DFT results

gaseous FeOCl2, name: dichlorooxoiron | PBE0-D3(BJ)//ωB97X-D3(BJ) | triplet–quintet electronic energy gap, E(triplet) − E(quintet) 0.27 eV
gaseous Co(tBu-dad)⁻, quintet, anion of: (1,4-di-tert-butyl-1,4-diazabutadiene)cobalt | PBE0-D3(BJ)//ωB97X-D3(BJ) (remark: the triplet is spin-contaminated, so the true gap may differ much; a ground state's spin is unsure) | triplet–quintet electronic energy gap, E(triplet) − E(quintet) 0.25 eV
gaseous OsCl3⁻, quintet, anion of: osmium trichloride | PBE0-D3(BJ)//ωB97X-D3(BJ) | triplet–quintet electronic energy gap, E(triplet) − E(quintet) 0.39 eV
gaseous OsBr3⁻, quintet, anion of: osmium tribromide | PBE0-D3(BJ)//ωB97X-D3(BJ) | triplet–quintet electronic energy gap, E(triplet) − E(quintet) 0.57 eV
gaseous Mo(CO)(NH3), name: ammine(carbonyl)molybdenum | B2GP-PLYP-D3(BJ)//ωB97X-D3(BJ) | triplet–quintet electronic energy gap, E(triplet) − E(quintet) 0.12 eV
gaseous WCl2, name: tungsten dichloride | r2SCAN-D4//ωB97X-D3(BJ) (remark: a ground state's spin is unsure) | triplet–quintet electronic energy gap, E(triplet) − E(quintet) 0.61 eV
gaseous CoO2⁻, quintet, anion of: cobalt dioxide | r2SCAN-D4//ωB97X-D3(BJ) (remark: the triplet is spin-contaminated, so the true gap may differ much) | triplet–quintet electronic energy gap, E(triplet) − E(quintet) 0.37 eV
gaseous CoClBr2, name: dibromochlorocobalt | ωB97M-V//ωB97X-D3(BJ) (remark: the triplet is spin-contaminated, so the true gap may differ much) | triplet–quintet electronic energy gap, E(triplet) − E(quintet) 0.26 eV
gaseous RuCl(NH2), name: amidochlororuthenium | B2GP-PLYP-D3(BJ)//ωB97X-D3(BJ) | triplet–quintet electronic energy gap, E(triplet) − E(quintet) 0.42 eV
gaseous MoCl(OEt), name: chloro(ethoxo)molybdenum | ωB97M-V//ωB97X-D3(BJ) | triplet–quintet electronic energy gap, E(triplet) − E(quintet) 0.42 eV
gaseous Nb(SH)2⁻, quintet, anion of: bis(sulfanyl)niobium | B2GP-PLYP-D3(BJ)//ωB97X-D3(BJ) (remark: a ground state's spin is unsure) | triplet–quintet electronic energy gap, E(triplet) − E(quintet) 0.08 eV
gaseous Mo(PF3), name: (trifluorophosphine)molybdenum | B2GP-PLYP-D3(BJ)//ωB97X-D3(BJ) (remark: the triplet is spin-contaminated, so the true gap may differ much; a ground state's spin is unsure) | triplet–quintet electronic energy gap, E(triplet) − E(quintet) 0.50 eV